First-principles data

DFT (r2SCAN) gives Bi solute atom at an Pt lattice site, coherent TB on (111), in cubic Pt (#225) (remark: this method missed its lab check) a change in fault energy per 1% of sites, estimated for a dilute random solid solution of -6.8 mJ/m².
CCSD(T) with measured sublimation enthalpies and rev-vdW-DF2's formation energy of the solid predicts that the reaction RhH(PF3)4(g) + 2 SiH3Cl(g) → RhSi(s) + 4 PF3(g) + SiCl2(g) + 7/2 H2(g) has a heat of reaction at 298 K (ΔH) of 1.48 eV.